compound	symmetry	system	theory	remark	γ_surf [J/m^2]	lab value
ordered W0.5Mo0.5(010) slab	Imma	film thickness 4.4 Å	PBEsol	-	3.21	-
Pb3Se2Te(010) slab	C2/c	film thickness 13.2 Å	PET-OMAD-S (machine-learned potential)	-	0.32	-
WTiAsP(010) slab	Imm2	film thickness 9.9 Å	PET-OMAD-S (machine-learned potential)	-	2.29	-
Ag3PS4(100) slab	Pmn2_1	film thickness 11.3 Å	LAK	doubtful: it includes the strain energy of another functional's geometry	0.33	-
ordered CdS0.5Se0.5(110) slab	P4/mmm	film thickness 11.0 Å	r²SCAN	-	0.33	-
ordered Hf0.75Ti0.25C(110) slab	P4/mmm	film thickness 9.1 Å	PBEsol	-	1.90	-
AgAuPt2(010) slab	C2/m	film thickness 8.4 Å	LDA	doubtful: it includes the strain energy of another functional's geometry	2.22	-
Hf2CN(110) slab	P4/mmm	film thickness 9.2 Å	MACE-MPA-0 (machine-learned potential)	-	1.77	-
SnTiSrBaO6(100) slab	I-4	film thickness 5.7 Å	PET-OMat-S (machine-learned potential)	-	0.70	-
fcc Pd(111) slab	-	film thickness 13.4 Å	LDA (VWN)	doubtful: it includes the strain energy of another functional's geometry	1.96	Pd (fcc, Fm-3m): mean surface energy 2.1 J/m²
rocksalt LuN(001) slab	-	film thickness 11.9 Å	RPBE	-	1.12	-
rocksalt NaCl(001) slab	-	film thickness 14.0 Å	r²SCAN	-	0.20	surface energy 0.3 J/m² ((001) face, extrapolated to 0 K, cleavage or contact angle)
rocksalt NiH(001) slab	-	film thickness 5.5 Å	LDA	doubtful: it includes the strain energy of another functional's geometry	1.76	-
Pd2LiSb(110) slab	Fm-3m	film thickness 4.5 Å	r²SCAN	doubtful: it includes the strain energy of another functional's geometry	0.71	-
TaNbCN	Cm	(010) surface, 9.0 Å film	PBE	-	2.72	-
HgS(10-10) slab	P6_3mc	film thickness 3.6 Å	LDA	doubtful: it includes the strain energy of another functional's geometry	0.45	-